Computed values

1. α-cristobalite SiO2(101) with 4.9 single silanols per nm², band of the B-O stretch of OH bonded to B and Hf (mixed with the Si-O stretch of O bonded to B and Si; one mode per cell) at the reacting site after the step B-O-H* + HfCl4 → B-O-HfCl3* + HCl (earlier: BCl3 binds at O-H and loses Cl as HCl, then H2O replaces the grafted group's Cl with OH, releasing HCl (twice)), 1.6 nm² cell: r2SCAN+rVV10 (remark: not checked against measurements; the product may have lower forms) surface-normal component of the infrared intensity per cell 0.7 km/mol